Task: estimate the DFT (r2SCAN) result for Mg4 Pt1 Rh1 [No. 12].
Answer: ρλ along the worst axis 23.5 ×10⁻¹⁶ Ω m²